Computed values

At the PBEsol (partly with r2SCAN force constants) + T-matrix and Boltzmann transport level, W on C's site in 3C-SiC in F-43m (charge +2, W relaxed off the site, no free-carrier scattering, 1e20 defects/cm³, 300 K, relaxation-time approximation) (remark: the same calculation in r2SCAN missed its lab check on dopants that give free carriers; the defect's scattering is probably a little low; may not be converged in the phonon mesh; from a small supercell, whose images affect the defect strongly) shows a phonon frequency f_50 at 50% of the accumulated κ_ph of 2.6 THz and a phonon mean free path Λ corresponding to a normalized cumulative thermal conductivity of 50% of 170 nm.